Simulation summary

Formula  Symmetry  System  Method  Remark  Result
Cd3SSeTe  Imm2  (010) surface, 8.9 Å film  PW91  doubtful: it includes the strain energy of another functional's geometry  surface energy γ 0.25 J m-2
RuNiAl2  P4mm  Sn-for-Al substitution (Sn_Al) (site 4 of 6), 16.7% Sn doping  rSCAN  -  density of states within about 0.4 eV of the Fermi energy 0.390 states/eV per atom
CsTlSnCl6  F-43m  -  HSEsol  doubtful: it includes the strain energy of another functional's geometry  mixing enthalpy with respect to Fm-3m Tl2SnCl6 and Fm-3m Cs2SnCl6 5.019 meV per atom
TaWMo2Se8  Pmm2  neutral vacant Mo site (Va_Mo) (site 2 of 2), 24-atom cell, μi = μi(pure element)  PET-OMAD-S (machine-learned potential)  doubtful: it includes the strain energy of another functional's geometry  formation energy 5.01 eV
IrNiCuAl3  P4mm  (110) surface, 8.4 Å film  DFT-PBE  -  density of states within about 0.2 eV of the Fermi energy 0.398 states/eV per atom
ScIn2GaO6  R3  -  SevenNet-l3i5 (machine-learned potential)  -  bulk modulus 167 GPa
ScTaH2  Pmmm  Bi-for-Sc substitution (Bi_Sc), -0.75% equibiaxial strain parallel to (001), a {001} plane of the underlying tetragonal lattice, Bi doping level 12.5%  DFT-PBEsol  -  density of states within about 0.4 eV of the Fermi energy 0.411 states/eV per atom
MgCo4O8  R3m  neutral vacant Co site (Va_Co) (4-fold site), 26-atom cell, μi = μi(pure element)  DFT-PBEsol  -  formation energy 3.60 eV
CuZnO2  P3m1  Y-for-Cu substitution (Y_Cu), 25% Y doping  PBE+SOC  doubtful  density of states within about 0.4 eV of the Fermi energy 0.500 states/eV per atom
δ-WN  P-6m2  (11-20) surface, 5.7 Å film  PW91  doubtful: it includes the strain energy of another functional's geometry  surface energy γ 1.62 J m-2
cadmium oxide  Fm-3m  (001)-oriented surface, 21.2 Å thick layer  DFT-PBEsol  doubtful  vacuum work function 4.96 eV
ordered LaMg0.75Zn0.25  Im-3m  neutral vacant La site (Va_La), 32-atom cell, μi = μi(pure element)  DFT-PBE  -  formation energy 1.81 eV
molybdenum phosphide  P3m1  neutral vacant Mo site (Va_Mo), molybdenum-rich, 36 atoms/cell  DFT-PBEsol  -  formation energy 2.42 eV
Nb2AsPO10  P-4m2  -  DFT-PBE  -  VRH shear modulus G 46.20 GPa; VRH Young's modulus 116.1 GPa; highest zone-center phonon frequency of the computed cell 1040 1/cm
V2W5N7  Amm2  -  DFT-PBE  -  density of states within about 0.4 eV of the Fermi energy 0.501 states/eV per atom
GeSb2S4  R3m  neutral antisite Ge on the Sb sublattice (Ge_Sb) (site 1 of 2), 28-atom cell, μi = μi(pure element)  DFT (LDA)  doubtful: it includes the strain energy of another functional's geometry  formation energy 0.01 eV